Computed values

Within transition-state theory on optB88-vdW//r²SCAN+rVV10, the reaction Hf(NMe2)4 → C8H23HfN4* + H* (by C-H scission; Hf(NMe2)4 = tetrakis(dimethylamido)hafnium) at a full inhibitor layer of benzoic acid (bound by PhCOOH → C7H5O2* + ½ H2; 2.0 per nm²), less one molecule per cell, on bare W(110) (1.48 nm² cell, gas at 10 Pa) (remark: not checked against measurements; with estimated vibrations) is found to have a Arrhenius activation energy of the reaction from the adsorbed state (250 °C) of 0.33 eV, a log10 of the rate constant of the reaction from the adsorbed state in s⁻¹ (250 °C) of 9.9, a log10 of the reverse rate constant in s⁻¹ (250 °C) of 8.0 and a log10 of the reaction probability per collision (250 °C) of 0.0.

The reaction Ru(C6H6)(chd·H)* + H2 → RuH(C6H6)* + chd·H2 on amorphous MoO3 with 4.1 OH per nm² (a model of molybdenum's native oxide), carrying the product of O-H* + Ru(C6H6)(chd) → O-Ru(C6H6)(chd·H)* (1.46 nm² cell, gas at 10 Pa) was studied in transition-state theory on r²SCAN+rVV10 (remark: not checked against measurements; a lower path may exist; one patch of a glass that a learned potential made; the precursor's own reaction is doubtful; with estimated vibrations), where its log10 of the net rate per site in s⁻¹, ignoring competing reactions (150 °C) equals -15.8, its log10 of the net rate per site in s⁻¹, ignoring competing reactions (250 °C) equals -11.9, its log10 of the net rate per site in s⁻¹, ignoring competing reactions (350 °C) equals -9.4 and its log10 of the net rate per site in s⁻¹, ignoring competing reactions (450 °C) equals -7.7.

The reaction O-H* + LaCp3 → O-La(C5H5)2* + CpH (LaCp3 = tris(cyclopentadienyl)lanthanum) at a full inhibitor layer of aniline (bound by aniline + OH* → C6H6N* + H2O; 4.2 per nm²), less one molecule per cell, on amorphous HfO2 surface bearing 6.7 OH groups per nm² (supercell area 1.19 nm², p_gas = 10 Pa) was studied in transition-state theory on rev-vdW-DF2//r²SCAN+rVV10 (remark: not checked against measurements; a surface atom is drawn up, over an unknown barrier; an unconfirmed saddle; one patch of a glass that a learned potential made; with estimated vibrations), where its log10 of the net rate per site in s⁻¹, ignoring competing reactions (150 °C) equals -14.2, its log10 of the net rate per site in s⁻¹, ignoring competing reactions (250 °C) equals -11.9 and its log10 of the net rate per site in s⁻¹, ignoring competing reactions (350 °C) equals -10.3.

Within transition-state theory on optB88-vdW//r²SCAN+rVV10, the reaction HfCl4 → HfCl3* + Cl* at a full inhibitor layer of isopropanol (bound by iPrOH → C3H7O* + ½ H2; 3.4 per nm²) on bare Cu(111) slab (supercell area 1.48 nm², p_gas = 10 Pa) (remark: not checked against measurements; from a constrained structure, not a true saddle; includes a rearrangement of the surface; the inhibitors move aside, over an unknown barrier; the top may be a constrained point on the way into the layer; with estimated vibrations) is found to have a log10 of the rate constant of the reaction from the adsorbed state in s⁻¹ (250 °C) of 9.1.

Within rev-vdW-DF2//r²SCAN+rVV10, the reaction Ru(EtCp)2 → C14H17Ru* + H* (by C-H scission; Ru(EtCp)2 = bis(ethylcyclopentadienyl)ruthenium) on bare Ru(10-10) (0.92 nm² cell) (remark: r2SCAN+rVV10 missed its lab check on barriers; crowded by its periodic images; its electronic state is in doubt; r2SCAN+rVV10's magnetism here may be an artefact) is found to have a transition-state energy (relative to the separated reactants) of -3.28 eV.

Within r²SCAN+rVV10, the reaction Mo(cht)(CO)3 → C10H7MoO3* + H* (by C-H scission, on the surface's metal atoms; Mo(cht)(CO)3 = tricarbonyl(cycloheptatriene)molybdenum) at a full inhibitor layer of acetylacetone (enol) (bound by Hacac → C5H7O2* + ½ H2; 3.4 per nm²) on bare TiN(100) (1.78 nm² cell) (remark: not checked against measurements; from a constrained structure, not a true saddle; its electronic state is in doubt) is found to have an activation barrier (from the adsorbed state) of 4.93 eV.

The reaction [C4H9S]* + HfCl4 → Cl* + [C4H9S]HfCl3* at a full inhibitor layer of butanethiol (bound by BuSH → C4H9S* + ½ H2; 5.0 per nm²), less one molecule per cell, on Mo(110), with half a layer of O in threefold hollows (2×1) (1.82 nm² cell) was studied in r²SCAN+rVV10 (remark: not checked against measurements; the reference layer relaxed to a lower form), where its reaction energy (from the separated reactants to the adsorbed products) equals -1.60 eV and its reaction energy (from the separated reactants to the separated products) equals 1.64 eV.

Within rev-vdW-DF2//r²SCAN+rVV10, the reaction MoCl5 → MoCl4* + Cl* (opening one of the surface's Si-O bonds) on α-cristobalite SiO2(101) at a coverage of 4.9 Cl nm⁻² (surface cell area 1.63 nm²) (remark: r2SCAN+rVV10 missed its lab check on barriers; a lower path may exist) is found to have an activation barrier (from the adsorbed state) of 3.19 eV and a transition-state energy (relative to the separated reactants) of 2.88 eV.

Tricarbonyl(trimethylenemethane)ruthenium adsorbed on Si(100)-(2×1), with one OH and one H on each dimer, and every OH on the same side of the row (1.18 nm² cell) was studied in transition-state theory on rev-vdW-DF2//r²SCAN+rVV10 (remark: not checked against measurements), where its log10 of the rate constant of molecular desorption in s⁻¹ (150 °C) equals 12.6.

Within transition-state theory on rev-vdW-DF2//r²SCAN+rVV10, MoO2Cl2 adsorbed on a full inhibitor layer of butanethiol (bound by BuSH + OH* → C4H9S* + H2O; 5.8 per nm²) on hydroxylated hexagonal La2O3(0001), with 10.0 OH per nm² (1.20 nm² cell, gas at 10 Pa) (remark: not checked against measurements; the slab has a lower form; the surface has many forms, and lower ones may exist; with estimated vibrations) is found to have a log10 of the equilibrium fractional coverage by the intact molecule, ignoring reactions (400 °C) of -11.5.

The reaction O-H* + MoOCl4 → O-MoOCl3* + HCl on amorphous InGaZnO4 surface bearing 6.9 OH groups per nm² (supercell area 1.16 nm², p_gas = 10 Pa) was studied in transition-state theory on rev-vdW-DF2//r²SCAN+rVV10 (remark: this method missed its lab check on sticking probabilities; a higher saddle may lie on the way; an unconfirmed saddle; from a constrained structure, not a true saddle; one patch of a glass that a learned potential made; the slab has a lower form; with estimated vibrations), where its log10 of the reaction probability per collision (250 °C) equals 0.0.

Within transition-state theory on optB88-vdW//r²SCAN+rVV10, the reaction Ru(EtCp)2 → Ru(EtCp)* + EtCp* (Ru(EtCp)2 = bis(ethylcyclopentadienyl)ruthenium) on wurtzite-phase ZnO(0001) hydroxylated to a coverage of 5.6 bridge-bonded OH per nm² (supercell area 1.08 nm², p_gas = 10 Pa) (remark: r2SCAN+rVV10 missed its lab check on sticking probabilities; crowded by its periodic images; the polar slab has an unscreened field; the product can fall back, so it assumes a further step that takes 1 s; the saddle covers only part of the step) is found to have a log10 of the net rate per site in s⁻¹, ignoring competing reactions (150 °C) of -5.2, a log10 of the net rate per site in s⁻¹, ignoring competing reactions (250 °C) of -5.9, a log10 of the net rate per site in s⁻¹, ignoring competing reactions (350 °C) of -7.1 and a log10 of the net rate per site in s⁻¹, ignoring competing reactions (450 °C) of -8.0.